Calculated properties

With r²SCAN+rVV10, we obtain for the band of the Si-H stretch of SiH bonded to three Si (2 modes per cell) at the reacting site after the step N-H* + MoO2Cl2 → N-MoO2Cl* + HCl on Si(100)-2×1 saturated with one NH$_2$ and one H per dimer (NH$_2$ groups aligned on one side of the row) (cell covering 1.2 square nanometres) (remark: the product may have lower forms) an intensity-weighted band center in the harmonic approximation of 2160 cm-1, a Morse estimate of the anharmonic vibrational wave number of 2081 cm-1 and a harmonic frequency ω of the deuterated analog (D for H) of 1554 cm-1. With rev-vdW-DF2, we obtain for the band of the rock of CH3 bonded to Si (mixed with the bend of OH bonded to Si; antisymmetric Si-C stretch of CH3 bonded to Si; the highest in wavenumber of 3 such; 11 modes per cell) on amorphous SiO$_2$ bearing 2.1 O-bound trimethylsilyl (TMS) groups and 2.1 OH per square nanometer (cell covering 1.5 square nanometres) (remark: such values missed their lab check in r2SCAN+rVV10; one small patch, and a learned potential made the glass) an intensity-weighted band center in the harmonic approximation of 848 cm-1.